We ran MACE-MPA-0 (machine-learned potential) on CdSiO3 in R-3 (at 2 GPa) and found that its enthalpy relative to the Pmn21 phase is -110.9 meV/atom.